Crystal & Space group & Case & Functional & Result \\
\hline
Al₄WTi & Amm2 & - & DFT-PBEsol & DOS within ~0.2 eV of EF 0.604 states/eV per atom \\
(010)-oriented AlGa₃InAs₅ surface & Cm & 8.3 Å film & HSE06@PBE & computed bandgap energy 1.70 eV \\